formula & space group & case & functional & remark & energy of substitution [eV] \\
\hline
SrCu$_4$As$_2$ & P4$_2$/mnm, No. 136 & Ag substitutional on Cu, 1 in 16 & PET-OMat-S (machine-learned potential) & - & 0.10 \\
Sc$_2$Hf$_2$Ir$_3$ & R$\bar{3}$m, No. 166 & Pd substitutional on Ir (11-fold site), 1 in 21 & r2SCAN+D3(BJ)-ATM+SOC & doubtful: it includes the strain energy of another functional's geometry & 0.91 \\
HfCu$_2$Al & P6$_3$/mmc, No. 194 & Si substitutional on Al, 1 in 8 & HSE06 & doubtful: it includes the strain energy of another functional's geometry & 0.03 \\
Sr2Pd4GeAs3 & C222 & Ba substituting for Sr, 1 in 6 & optB88-vdW & doubtful: it includes the strain energy of another functional's geometry & 0.05 \\
K2NiF4-type Ca$_2$SiO$_4$ & - & Se substitutional on Si, 1 in 5 & r2SCAN+D3(BJ) & doubtful: it includes the strain energy of another functional's geometry & 9.25 \\
double perovskite La$_2$ZnTiO$_6$ & - & Cl substitutional on O (site 3 of 3), 1 in 24 & r2SCAN & - & 4.24 \\
Ta2RuCo5 & Cmmm & Pd substituting for Ru, 1 in 4 & r2SCAN & - & -0.11 \\
MgZn2-type Na$_2$Ba & - & Mg substitutional on Na (site 1 of 2), 1 in 24 & HSE06 & - & 0.09 \\